copper (Fm-3m), substitutional P-S pair (both on Cu sites), supercell with 108 lattice sites; RPBE on rescaled r2SCAN geometries (remark: the same calculation in r2SCAN missed its lab check on indium's pairs in Cu and Ag; the two sharing one site, which wasn't tried, may be lower); binding energy of the lowest-energy configuration found (positive = attractive): 0.161 eV